* YMnCoGe2 in F222: TM magnetic moment 0.70 μB/atom